Computed values

We ran DFT (r2SCAN) on Si on Hf's site in monoclinic HfO2 [P21/c] (charge +1, C1 symmetry) and found that its mean Si–O distance (defect Si to 3 O neighbours) is 1.746 Å and its total spin magnetic moment is 1 Bohr magnetons. When Si on Al's site next to a vacancy of Al in alpha-Al2O3 [R-3c] (charge -2, C3 symmetry) is calculated with RPBE at r2SCAN's lattice, the mean Si–O distance (defect Si to 3 O neighbours) is 1.776 Å. We ran DFT (r2SCAN) on Si on Hf's site in HfZrO4 [Pc] (polar orthorhombic phase, Hf and Zr in alternate (001) planes, charge 0, C1 symmetry) (remark: the structure may be metastable in r2SCAN) and found that its mean Si–O distance (defect Si to 3 O neighbours) is 1.627 Å and its total spin magnetic moment is 0 Bohr magnetons. When N replacing O adjacent to Si replacing Ga in InGaZnO4 [P2/m, No. 10] (C1-symmetry configuration with q = 0, row-wise Ga–Zn order) is calculated with HSE06 at r2SCAN's lattice, the mean Si–O distance (defect Si to 3 O neighbours) is 1.676 Å and the N–Si bond length at the defect is 1.704 Å. We ran RPBE at r2SCAN's lattice on Si replacing Zr adjacent to Ti replacing Zr in baddeleyite (ZrO2) (q = 0, point group C1) (remark: the structure may be metastable in r2SCAN) and found that its mean Si–O distance (defect Si to 3 O neighbours) is 1.665 Å.